{"compound": "CuAl2", "space_group": "I4/mcm, tetragonal", "system": "free-standing [001] NW (diameter 1.72 nm), 78 atoms per unit cell, composition Al52Cu26", "method": "PBEsol on rescaled r2SCAN geometries", "density of states at the Fermi level [states/(eV atom)]": 0.441}